monoclinic Ga2O3, complex formed by a Ga vacancy and a Hf dopant on a Ga site, charge -1, spin 1/2, on the Ga site with 4 O at a mean 1.84 Å and the Ga site with 4 O at a mean 1.84 Å, about Cs symmetry, nucleus: O with 3 Ga at 1.86 to 2.04 Å, 2.73 Å from the atom with the most spin, mean of 2 alike; HSE06 hybrid DFT (remark: this charge is never the stable one); isotropic ¹⁷O hyperfine coupling a -3.35 MHz; axial ¹⁷O hyperfine coupling b (A∥ = a + 2b) -5.10 MHz; quadrupole coupling eQVzz/h of ¹⁷O -2.50 MHz; field-gradient asymmetry η 0.44; net spin on the atom (in its Voronoi cell) 0.026 electrons; net s spin on the atom (in its PAW sphere) 0.001 electrons
α-quartz SiO2 (P3221), Ga on Si's site next to Ga on Si's site, charge -1, spin 1/2, about C1 symmetry, nucleus: O with 1 Si at 1.58 Å and 1 Ga at 1.78 Å, 2.91 Å from the atom with the most spin; HSE06 hybrid DFT; isotropic ¹⁷O hyperfine coupling a -0.98 MHz; axial ¹⁷O hyperfine coupling b (A∥ = a + 2b) -4.45 MHz; quadrupole coupling eQVzz/h of ¹⁷O -5.12 MHz; field-gradient asymmetry η 0.49; net spin on the atom (in its Voronoi cell) 0.023 electrons; net p spin on the atom (in its PAW sphere) 0.021 electrons
corundum (Al2O3), complex formed by a Hf dopant on an Al site and a C dopant on an Al site, charge +1, spin 1/2, about C3 symmetry, nucleus: O with 1 C at 1.39 Å and 3 Al at 1.96 to 2.21 Å, 1.39 Å from the atom with the most spin, mean of 3 alike; PBEsol on HSE06 geometries (remark: this charge is never the stable one); isotropic ¹⁷O hyperfine coupling a -32.1 MHz; axial ¹⁷O hyperfine coupling b (A∥ = a + 2b) -12.3 MHz; quadrupole coupling eQVzz/h of ¹⁷O -8.70 MHz; net spin on the atom (in its Voronoi cell) 0.070 electrons
tetragonal HfSiO4 (I41/amd, no. 141), complex formed by Si on the Hf site and Si on the Hf site, charge -1, spin 1/2, about C1 symmetry, nucleus: O with 2 Si at 1.60 to 1.63 Å, 2.75 Å from the atom with the most spin; r2SCAN on HSE06 geometries (remark: this charge is never the stable one; in a test radical the isotropic part was over 25% off the all-electron value); isotropic ¹⁷O hyperfine coupling a -72.5 MHz; axial ¹⁷O hyperfine coupling b (A∥ = a + 2b) -6.87 MHz
m-HfO2, complex formed by an In dopant on a Hf site and an In dopant on a Hf site, charge -1, spin 1/2, about C1 symmetry, nucleus: O with 2 Hf at 2.01 to 2.04 Å and 1 In at 2.22 Å, 2.74 Å from the atom with the most spin; HSE06 hybrid DFT (remark: this charge is never the stable one); isotropic ¹⁷O hyperfine coupling a -4.95 MHz; axial ¹⁷O hyperfine coupling b (A∥ = a + 2b) -6.31 MHz; quadrupole coupling eQVzz/h of ¹⁷O 0.72 MHz; field-gradient asymmetry η 0.45; net spin on the atom (in its Voronoi cell) 0.034 electrons; net s spin on the atom (in its PAW sphere) 0.001 electrons
antiferrodistortive TiSrO3, Mo dopant on a Ti site, charge +1, spin 1/2, about C1 symmetry, nucleus: O with 1 Mo at 1.86 Å, 1 Ti at 2.14 Å and 2 Sr at 2.69 to 2.73 Å, 1.86 Å from the atom with the most spin; DD-PBE0 on HSE06 geometries (remark: some of the distortion may be the host's own); isotropic ¹⁷O hyperfine coupling a 2.38 MHz; axial ¹⁷O hyperfine coupling b (A∥ = a + 2b) -1.52 MHz; quadrupole coupling eQVzz/h of ¹⁷O 0.52 MHz; net spin on the atom (in its Voronoi cell) -0.015 electrons
MgO, complex formed by a F dopant on an O site and a B dopant on a Mg site, charge +1, spin 1/2, about Cs symmetry, nucleus: O with 1 B at 1.53 Å and 5 Mg at 2.09 to 2.40 Å, 1.53 Å from the atom with the most spin, mean of 2 alike; PBEsol on HSE06 geometries; isotropic ¹⁷O hyperfine coupling a -78.2 MHz; axial ¹⁷O hyperfine coupling b (A∥ = a + 2b) -6.18 MHz; quadrupole coupling eQVzz/h of ¹⁷O -4.16 MHz; net spin on the atom (in its Voronoi cell) 0.049 electrons
ZrHfO4 (Pc, no. 7), complex formed by a W dopant on a Hf site and a Ga dopant on a Hf site, polar orthorhombic phase, Hf and Zr in alternate (001) planes, charge -1, spin 1, about C1 symmetry, nucleus: O with 1 Ga at 2.07 Å, 1 W at 2.17 Å and 2 Zr at 2.17 to 2.31 Å, 2.17 Å from the atom with the most spin; HSE06 hybrid DFT; isotropic ¹⁷O hyperfine coupling a -1.05 MHz; axial ¹⁷O hyperfine coupling b (A∥ = a + 2b) -2.35 MHz; quadrupole coupling eQVzz/h of ¹⁷O -1.95 MHz; field-gradient asymmetry η 0.41; net spin on the atom (in its Voronoi cell) 0.044 electrons; net p spin on the atom (in its PAW sphere) 0.008 electrons
monoclinic ZrO2 (P21/c), Ga on Zr's site next to Ga on Zr's site, charge -1, spin 1/2, about C1 symmetry, nucleus: O with 1 Ga at 1.98 Å and 1 Zr at 2.20 Å, with the most spin; DD-PBE0 on HSE06 geometries (remark: this charge is never the stable one); isotropic ¹⁷O hyperfine coupling a -46.0 MHz; axial ¹⁷O hyperfine coupling b (A∥ = a + 2b) -120 MHz; quadrupole coupling eQVzz/h of ¹⁷O -13.4 MHz; net spin on the atom (in its Voronoi cell) 0.794 electrons
rutile GeO2, Ni dopant on a Ge site, charge -2, spin 1, about D2h symmetry, nucleus: O with 2 Ge at 1.81 Å and 1 Ni at 1.99 Å, 1.99 Å from the atom with the most spin, mean of 4 alike; PBEsol on HSE06 geometries; isotropic ¹⁷O hyperfine coupling a -28.3 MHz; axial ¹⁷O hyperfine coupling b (A∥ = a + 2b) -5.94 MHz; net spin on the atom (in its Voronoi cell) 0.063 electrons
anatase (TiO2), Co dopant on a Ti site, charge -2, spin 3/2, about C2 symmetry, nucleus: O with 2 Ti at 1.83 to 1.91 Å and 1 Co at 2.03 Å, 2.03 Å from the atom with the most spin, mean of 2 alike; PBEsol on HSE06 geometries (remark: another electronic state than HSE06's); isotropic ¹⁷O hyperfine coupling a -16.4 MHz; axial ¹⁷O hyperfine coupling b (A∥ = a + 2b) -2.30 MHz; quadrupole coupling eQVzz/h of ¹⁷O -1.35 MHz; net spin on the atom (in its Voronoi cell) 0.053 electrons
bixbyite Y2O3, Ni dopant on an Y site, charge -2, spin 1/2, on the Y site with 6 O at a mean 2.28 Å, about C1 symmetry, nucleus: O with 1 Ni at 2.01 Å and 3 Y at 2.21 to 2.31 Å, 2.01 Å from the atom with the most spin; HSE06 hybrid DFT; isotropic ¹⁷O hyperfine coupling a -0.37 MHz; axial ¹⁷O hyperfine coupling b (A∥ = a + 2b) -3.15 MHz; quadrupole coupling eQVzz/h of ¹⁷O -2.83 MHz; field-gradient asymmetry η 0.43; net spin on the atom (in its Voronoi cell) 0.009 electrons; net p spin on the atom (in its PAW sphere) 0.006 electrons